{"formula": "Si2GeO6", "sg": "C222", "case": "ε_biax = +2% in the (001) plane", "xc": "r2SCAN meta-GGA", "average volume per atom [Å³ per atom]": 14.7}